Computed values

[optB86b-vdW on r2SCAN geometries] NiAl in Pm-3m, Mn diffusing by the vacancy mechanism, at a Ni lattice site with a paired Ni vacancy, rich limits bounded by the pure elements or by spontaneously forming vacancies, no competing compounds included (remark: the same calculation in r2SCAN missed its lab check; an upper bound; diffusion in real samples may be far faster): E_a for diffusion, equilibrium c_v, Ni-rich = 3.55 eV, E_a for diffusion, equilibrium c_v, Al-rich = 2.49 eV
[LAK on r2SCAN geometries] amorphous In-Ga-Zn oxide (In:Ga:Zn = 5:1:6), In atom (bonded to 6 O; to 7 O without the defect; 2.90 Å from the defect) at interstitial H (charge +1; as a hydroxyl; nearest metals Zn at 2.2 Å, Zn at 2.3 Å, Zn at 2.4 Å, In at 2.8 Å and In at 2.9 Å) (remark: such values missed their lab check, which had only other elements; a learned potential made the glass): nuclear quadrupole interaction constant C_Q(¹¹⁵In) = -285 MHz
[HSE06 on r2SCAN geometries] amorphous Ga-Zn oxide (Ga:Zn = 1:2), O atom (bonded to 1 Ga and 3 Zn; to 1 Ga and 2 Zn without the defect; 3.02 Å from the defect) at an O vacancy (charge 0; the missing O was bonded to 4 Zn; nearest metals Zn at 1.5 Å, Zn at 1.5 Å, Zn at 1.8 Å, Ga at 2.9 Å and Zn at 3.0 Å) (remark: such values missed their lab check; a learned potential made the glass): ¹⁷O quadrupole coupling C_Q (eQV_zz/h) = 2.21 MHz
[rev-vdW-DF2 on r2SCAN+rVV10 geometries] non-crystalline SiOCN with 11 atom % H (represented by Si40O40N18C10H14), one H2O molecule, lowest-energy site in one cell, centered 1.99 Å from the nearest atom of the pristine glass, shortest contact H–N 1.83 Å (remark: not checked against measurements; the glass is a bond-switching model; for the intact gas, which may also react with the glass): solution energy E_sol (gas-phase reference, negative = bound) = -0.70 eV
[HSE06 on r2SCAN geometries] amorphous InGaZnO4, Ga atom (bonded to 4 O at 1.81 to 1.92 Å), defect-free, quenched sample 1 (remark: such values missed their lab check; a learned potential made the glass): ⁷¹Ga quadrupolar coupling constant C_Q = 15.0 MHz
[DFT (r2SCAN)] C substituting for Si at the Σ3 (112)[1-10] symmetric tilt grain boundary in fluorite CoSi2, solute coverage of 2.89 nm⁻² (remark: the solute changed the boundary's structure): nearest-neighbour C–Co spacing (minimum) = 1.81 Å, nearest-neighbour C–Si spacing (minimum) = 2.19 Å, net atomic charge of the C solute from Bader analysis = -1.01 e, change in grain boundary normal expansion with respect to the clean boundary = -0.11 Å
[rev-vdW-DF2] elementary step CH2NCH* → CH2* + HCN* on HfN(100) with mixed Hf/N termination (remark: not checked against measurements; the program warned about an electronic state): reaction energy at infinite separation of the adsorbed species = -0.11 eV
[RPBE on rescaled r2SCAN geometries] WC in P-6m2, freestanding (10-10) thin film (t = 0.76 nm), 6 atomic layers thick, inequivalent surfaces, C termination on top, current in the [1-210] direction at 300 K (remark: not checked against measurements; a lower magnetic state may have been missed; functionals differ widely on its moments): conductance per unit width in the ballistic limit = 11.1 G₀/nm, area-normalized ballistic conductance = 1.12 ×10¹⁵ S/m², ballistic G/A as a fraction of the bulk value = 4.09, σ/σ_bulk in the constant relaxation time approximation with τ = τ_bulk = 3.63
[r2SCAN+rVV10] Re(0001) + 1.0 Cl nm⁻² (terrace), etch step *ReCl2 + *Cl → ReCl3(g) (the Re is an adatom, and takes Cl from the terrace), 1.05 nm² slab cell: ZPE correction to the activation energy = -0.01 eV
[DFT (r2SCAN)] amorphous In-Ga-O with In:Ga = 1:2, Ga atom (neighbours O at 1.87, 1.88, 1.90, 1.96 and 2.12 Å; nearest metal Ga at 2.93 Å; 2.51 Å from the defect) at interstitial H (charge 0; as H on metal; nearest metals Ga at 2.1 Å, Ga at 2.5 Å, In at 2.5 Å, Ga at 2.6 Å and Ga at 3.1 Å) (remark: a learned potential made the glass; this method's Ga and In couplings were 30 to 70% too small in two measured radicals; the isotropic part lacks core polarization; this form is never the stable one in HSE06): isotropic hyperfine parameter for ⁶⁹Ga = -35.9 MHz, ⁶⁹Ga principal HFCC (smallest in magnitude) = -34.9 MHz, intermediate-magnitude principal value of the ⁶⁹Ga hyperfine tensor = -36.1 MHz, principal value of A(⁶⁹Ga) with the largest magnitude = -36.8 MHz
[optB88-vdW//r2SCAN+rVV10] hydroxylated m-ZrO2(-111) with 4.5 bridging OH/nm², reaction O-H* + HfCl4 → O-HfCl3* + HCl at a full inhibitor layer of bis(dimethylamino)dimethylsilane (bound by SiMe2(NMe2)2 + H* → SiC4H12N* + C2H7N; 2.3 per nm²), in-plane cell area 1.33 nm² (remark: not checked against measurements; a higher saddle may lie on the way; from a constrained structure, not a true saddle; the reference layer relaxed to a lower form; the true top may be higher): ΔE‡ relative to the separated reactants = 2.33 eV, transition-state energy relative to the adsorbed state = 2.79 eV, shift of the transition-state energy by the inhibitor, inhibited less uninhibited surface, each at its best site = 4.43 eV
[r2SCAN-D4/SMD//B3LYP-D4] splitting of GeH2(SiH3)-OH (SiGe model cluster) at the Ge–O bond by H2O2 (its O–O bond remaining unbroken) under aqueous conditions, 3 extra explicit H2O, [etchant] = 1 M, associative pathway (remark: this method missed its lab check): ΔG‡ at 25 °C (maximum rise in G from the reactants or any prior minimum) = 70.9 kJ mol⁻¹, log10 of the Eyring rate constant per bond (s⁻¹) at 25 °C and 1 M etchant = 0.4